Computed values

With r2SCAN, we obtain for CaLa6Mg (space group C2/m) a shortest La–La bond length of 3.57 Å, a distance between the nearest lanthanum and magnesium atoms of 3.62 Å and a distance between the nearest calcium and lanthanum atoms of 3.75 Å.

With r2SCAN, we obtain for ScZr2Ni (space group Cmcm) a distance between the nearest zirconium and nickel atoms of 2.62 Å and a distance between the nearest scandium and nickel atoms of 2.65 Å.

Calculations on Li3Ce3PuSe8 (space group R-3m) with r2SCAN+rVV10 yield a distance between the nearest lithium and selenium atoms of 2.87 Å, a distance between the nearest plutonium and selenium atoms of 2.87 Å and a distance between the nearest cerium and selenium atoms of 2.94 Å.

Calculations on La6CoGe2S14 (space group P3) with r2SCAN yield a distance between the nearest germanium and sulfur atoms of 2.18 Å, a distance between the nearest cobalt and sulfur atoms of 2.57 Å and a distance between the nearest lanthanum and sulfur atoms of 2.85 Å.

With r2SCAN, we obtain for Cu2AsS3 (space group Cc) a distance between the nearest arsenic and sulfur atoms of 2.25 Å and a distance between the nearest copper and sulfur atoms of 2.26 Å.

Calculations on Ni6RhIr (space group P-6m2) with r2SCAN yield a shortest Ni–Ni bond length of 2.49 Å, a distance between the nearest nickel and iridium atoms of 2.54 Å and a distance between the nearest nickel and rhodium atoms of 2.54 Å.

With r2SCAN, we obtain for TaRuRhPt (space group Pmmm) a distance between the nearest rhodium and platinum atoms of 2.72 Å and a distance between the nearest tantalum and ruthenium atoms of 2.72 Å.

With r2SCAN, we obtain for Sc4CoCu3 (space group P4/mmm) a distance between the nearest scandium and cobalt atoms of 2.74 Å and a distance between the nearest scandium and copper atoms of 2.80 Å.

With r2SCAN, we obtain for LiCa2Ge3 (space group Pnnm) a shortest Ge–Ge bond length of 2.44 Å, a distance between the nearest lithium and germanium atoms of 2.69 Å and a distance between the nearest calcium and germanium atoms of 2.95 Å.

Calculations on FrK5Br6 (space group C2/m) with r2SCAN+rVV10 yield a distance between the nearest potassium and bromine atoms of 3.17 Å and a distance between the nearest francium and bromine atoms of 3.54 Å.

Calculations on ErW(CN)8·4H2O (space group P4/nmm) with r2SCAN+rVV10 yield a distance between the nearest oxygen and hydrogen atoms of 0.98 Å, a distance between the nearest carbon and nitrogen atoms of 1.16 Å, a distance between the nearest tungsten and carbon atoms of 2.14 Å and a distance between the nearest erbium and oxygen atoms of 2.33 Å.

Calculations on CH6N2 (space group P21/c) with r2SCAN+rVV10 yield a distance between the nearest hydrogen and nitrogen atoms of 1.02 Å and a distance between the nearest carbon and hydrogen atoms of 1.09 Å.

With r2SCAN, we obtain for TiCrAl6 (space group P4/mmm) a shortest Al–Al bond length of 2.75 Å, a distance between the nearest chromium and aluminum atoms of 2.75 Å and a distance between the nearest titanium and aluminum atoms of 2.78 Å.

With r2SCAN, we obtain for BiFeSe (space group P21/c) a distance between the nearest iron and selenium atoms of 2.42 Å and a distance between the nearest bismuth and iron atoms of 2.80 Å.

Calculations on Y2PtAuGa4 (space group Amm2) with r2SCAN yield a shortest Ga–Ga bond length of 2.56 Å, a distance between the nearest platinum and gallium atoms of 2.64 Å, a distance between the nearest gold and gallium atoms of 2.68 Å, a distance between the nearest yttrium and platinum atoms of 2.95 Å and a distance between the nearest yttrium and gold atoms of 2.97 Å.

With r2SCAN+rVV10, we obtain for Sr2InSbS5 (space group Cmc21) a distance between the nearest indium and sulfur atoms of 2.42 Å, a distance between the nearest antimony and sulfur atoms of 2.47 Å and a distance between the nearest strontium and sulfur atoms of 3.01 Å.

With r2SCAN+rVV10, we obtain for Tl2SnTeS5 (space group Cmc21) a distance between the nearest tellurium and sulfur atoms of 2.32 Å, a distance between the nearest tin and sulfur atoms of 2.34 Å and a distance between the nearest thallium and sulfur atoms of 3.03 Å.

Calculations on C12H14CuF3O2 (space group P-1) with r2SCAN+rVV10 yield a distance between the nearest hydrogen and carbon atoms of 1.08 Å, a shortest C–C bond length of 1.26 Å, a distance between the nearest carbon and oxygen atoms of 1.26 Å, a distance between the nearest carbon and fluorine atoms of 1.34 Å and a distance between the nearest copper and carbon atoms of 1.91 Å.

With r2SCAN, we obtain for CaCuGe3 (space group P2/m) a distance between the nearest copper and germanium atoms of 2.36 Å, a shortest Ge–Ge bond length of 2.46 Å and a distance between the nearest calcium and germanium atoms of 3.07 Å.

Calculations on SrScPd (space group P4/nmm) with r2SCAN yield a distance between the nearest scandium and palladium atoms of 2.74 Å and a distance between the nearest strontium and palladium atoms of 3.48 Å.

Calculations on LaPtGaAl2 (space group I4mm) with r2SCAN yield a distance between the nearest platinum and aluminum atoms of 2.49 Å, a distance between the nearest platinum and gallium atoms of 2.53 Å and a distance between the nearest lanthanum and gallium atoms of 3.19 Å.

Calculations on Ca3IrCu (space group Pmmn) with r2SCAN yield a distance between the nearest iridium and copper atoms of 2.44 Å and a distance between the nearest calcium and iridium atoms of 2.92 Å.

Calculations on LaPd3Zn9 (space group C2/m) with r2SCAN yield a shortest Zn–Zn bond length of 2.56 Å, a distance between the nearest palladium and zinc atoms of 2.59 Å and a distance between the nearest lanthanum and zinc atoms of 3.15 Å.

Calculations on Sr10N5Br4Cl (space group R-3m) with r2SCAN yield a distance between the nearest strontium and nitrogen atoms of 2.63 Å, a distance between the nearest strontium and chlorine atoms of 3.13 Å and a distance between the nearest strontium and bromine atoms of 3.25 Å.

Calculations on CaY4Cu5 (space group P4/mmm) with r2SCAN yield a distance between the nearest yttrium and copper atoms of 2.92 Å and a distance between the nearest calcium and copper atoms of 3.14 Å.

Calculations on Mg2UNb3N6 (space group C2/m) with r2SCAN yield a distance between the nearest niobium and nitrogen atoms of 2.11 Å, a distance between the nearest magnesium and nitrogen atoms of 2.19 Å and a distance between the nearest uranium and nitrogen atoms of 2.27 Å.

Calculations on CePa8 (space group I4/mmm) with r2SCAN yield a shortest Pa–Pa bond length of 3.27 Å and a distance between the nearest cerium and protactinium atoms of 3.30 Å.

Calculations on Sr3Ni2P3 (space group Cmcm) with r2SCAN yield a distance between the nearest nickel and phosphorus atoms of 2.30 Å and a distance between the nearest strontium and phosphorus atoms of 2.95 Å.

With r2SCAN+U, we obtain for CePmCl5 (space group P21/m) a distance between the nearest promethium and chlorine atoms of 2.80 Å and a distance between the nearest cerium and chlorine atoms of 2.87 Å.

With r2SCAN+U, we obtain for Na2Fe(HPO3)2 (space group Pnma) a distance between the nearest hydrogen and phosphorus atoms of 1.40 Å, a distance between the nearest phosphorus and oxygen atoms of 1.52 Å, a distance between the nearest iron and oxygen atoms of 2.11 Å and a distance between the nearest sodium and oxygen atoms of 2.26 Å.

With r2SCAN+rVV10, we obtain for RbNpCl2F6 (space group Immm) a shortest Cl–Cl bond length of 2.00 Å, a distance between the nearest neptunium and fluorine atoms of 2.06 Å and a distance between the nearest rubidium and fluorine atoms of 2.70 Å.

With r2SCAN, we obtain for NiIr2Ge3 (space group R-3c) a distance between the nearest iridium and germanium atoms of 2.47 Å and a distance between the nearest nickel and germanium atoms of 2.50 Å.